Simulation summary

Compound	Space group	Case	Functional	Result	experiment
CoNi<sub>6</sub>Pd	Fm-3m	-	r2SCAN	magnetization M 0.8 μB/atom	-
tetragonal Cu2ZnTiTe4	P-42m, tetragonal	temperature: 600, bands: hse06, carriers: holes, doping: 19	phonons at Γ and the response to a field (r2SCAN)	total (electronic + ionic) dielectric constant passed to AMSET 9.2; effective polar-mode energy E<sub>po</sub> 19 meV	-
Cs<sub>3</sub>KHf<sub>2</sub>O<sub>6</sub>	Pmc2<sub>1</sub>	-	DD-r2SCANH with spin-orbit coupling	difference between the lowest direct and fundamental band gaps (E<sub>dir</sub> − E<sub>g</sub>) in DD-r2SCANH 0.00 eV	-
Li<sub>2</sub>Sc<sub>2</sub>MgTi<sub>2</sub>B<sub>12</sub>	R3m	-	r2SCAN	mean atomic volume 10 Å3/atom	-
monoclinic WO<sub>2</sub>	-	-	HSE06	magnetization M 0.0 μB/atom	-
HgTe<sub>2</sub>	P3<sub>2</sub>21	-	r2SCAN+rVV10	crystallographic density D<sub>x</sub> 7.78 g/cm³; formation energy with respect to competing phases 34 meV atom⁻¹; cohesive energy (E<sub>coh</sub>) 1.97 eV per atom	-
NbPo<sub>3</sub>	Cmcm	-	linear response in PBEsol, with spin-orbit coupling	λ<sub>ep</sub> including spin-orbit effects 0.36	-
KH	Fm-3m	-	HSE06	maximum phonon frequency ω<sub>max</sub> at Γ (HSE06, no NAC) 454 cm-1; IR intensity of the strongest mode (HSE06) 2896 km/mol per formula unit; HSE06 total integrated infrared absorption intensity per unit volume 63.34 km/mol per Å³; fraction of the total IR intensity in the strongest line (HSE06) 100 %; HSE06 frequency of the most intense IR mode 454 cm-1	-
Tm<sub>26</sub>S<sub>33</sub>	Cm	-	r2SCAN	E<sub>form</sub> -2.3 eV per atom	-
CsGeCl<sub>3</sub>	Cmc2<sub>1</sub>	-	AMSET (on r2SCAN's bands)	electron mobility in the photodiode 16.2 cm²/(V s); μ<sub>h</sub> (photodiode) 44.1 cm²/(V s)	-
Li<sub>5</sub>Cu<sub>12</sub>Al<sub>12</sub>	I-43m	wavelength: 1240, thickness: 10	r2SCAN, for the best-conducting or the mean polarisation	first plasmon energy E<sub>p</sub> (best-conducting or mean polarisation) 14.68 eV	-
RbBa2SiO4F	I4/mcm	gap: G0W0	G0W0 from r2SCAN	calculated G0W0 direct quasiparticle gap 7.43 eV	-
Be<sub>2</sub>ZnPo<sub>3</sub>	Fdd2	-	HSE06	calculated direct gap E<sub>g</sub>^dir 1.68 eV	-
Hf2ON2	P1	-	r2SCAN	optical dielectric constant 6.48; lowest optical phonon frequency 96 cm-1; maximum phonon frequency ω<sub>max</sub> at Γ (with NAC) 802 cm-1	-
ScSbO4	Cmmm	-	PBEsol, quasi-harmonic to first order	average linear thermal expansion coefficient at 300 K (PBEsol) 4.4 ppm/°C; linear thermal expansivity α averaged from 300 K to 1000 K using the PBEsol functional 5.8 ppm/°C; PBEsol Grüneisen parameter γ at 300 K 0.87; α<sub>V</sub> B<sub>T</sub> (300 K, PBEsol) 2.26 MPa/K	-
Cu<sub>3</sub>Hg<sub>2</sub>Ga<sub>3</sub>Sn<sub>4</sub>Se<sub>16</sub>	P-4	-	r2SCAN	mean atomic volume 26 Å3/atom	-
CaY<sub>3</sub>O<sub>2</sub>N<sub>2</sub>	R-3m	-	r2SCAN, from the optical spectrum	conduction-electron plasma energy 3.67 eV	-
Ca<sub>4</sub>MgRu	F-43m	-	r2SCAN	E<sub>form</sub> 0.0 eV per atom	-
NbMoN2	P-6m2	-	r2SCAN	crystallographic density D<sub>x</sub> 8.61 g/cm³; formation energy with respect to competing phases 102 meV atom⁻¹; cohesive energy (E<sub>coh</sub>) 6.25 eV per atom; total density of states (TDOS) at E<sub>F</sub> 0.46 per eV per atom	-
Sb<sub>2</sub>TeO<sub>8</sub>	P2<sub>1</sub>/c	-	r2SCAN+rVV10	magnetization M 0.0 μB/atom	-
Ti<sub>2</sub>Co<sub>2</sub>SnTe	P-4m2	-	HSE06	calculated energy gap 1.3 eV	-
Mg<sub>2</sub>BeB<sub>3</sub>CN	P3m1	-	r2SCAN	crystallographic density D<sub>x</sub> 2.92 g/cm³; formation energy with respect to competing phases 142 meV atom⁻¹; cohesive energy (E<sub>coh</sub>) 5.15 eV per atom; total density of states (TDOS) at E<sub>F</sub> 0.10 per eV per atom	-
NaCl-type CaSe	-	-	r2SCAN+rVV10	E<sub>form</sub> -2.3 eV per atom	formation enthalpy -1.908 eV/atom (B1, 298.15 K)
FeAsO<sub>4</sub>	Cmmm	-	r2SCAN+U	crystallographic density D<sub>x</sub> 5.47 g/cm³; formation energy with respect to competing phases 46 meV atom⁻¹	FeAsO4 (monoclinic, P21/c): density 4.32 g/cm³ (single crystal, specific gravity)